DFT results

According to HSE06 on r2SCAN geometries, an O atom (neighbours In at 2.07 Å (which has 5 O), Zn at 2.08 Å (4 O), In at 2.12 Å (5 O); 2.0 Å from the defect) at an O vacancy holding one H (charge -1; as H on metal; the missing O was bonded to 3 In and 1 Zn; nearest metals Zn at 1.5 Å, Zn at 1.7 Å, Zn at 1.8 Å, Zn at 2.4 Å and Zn at 3.2 Å) in am-InGaZnO$_{4}$ (remark: such values missed their lab check; a learned potential made the glass; metals trap two of the electrons, and in HSE06 such forms are almost never as stable as charge +1; includes a lasting rearrangement of the glass; the sign means little, as η is near 1) has a C_Q(¹⁷O) of -2.46 MHz and an asymmetry parameter of the nuclear quadrupole interaction of 0.92.